DFT results

InAl2P3 (Imm2); DFT (PBEsol); volume: 22 Å³/atom
S4 Sn1 V1 (#10); PBE+D3(BJ); enthalpy of formation: -0.7 eV atom⁻¹
Co, thin film exposing the (110) face, about 8 Å thick, with Ir for the outermost Co; DFT (PBE); DOS within ~0.2 eV of EF: 1.400 states/eV per atom; spin polarisation near the Fermi level: -34.72 %; maximum site-projected spin moment: 1.787 Bohr magnetons
HfTa2C3 (Immm), B substituting for C (site 1 of 2), under -1.5% of biaxial strain in the (001) plane ({110} on the underlying cubic axes), 1 in 15; DFT (PBE); DOS within ~0.4 eV of EF: 0.261 states/eV per atom